We ran GGA-PBE on Al1 In1 P1 Sb1 (R3m) (-1% uniaxial strain along [11-20]) and found that its average Poisson strain is 0.257 %.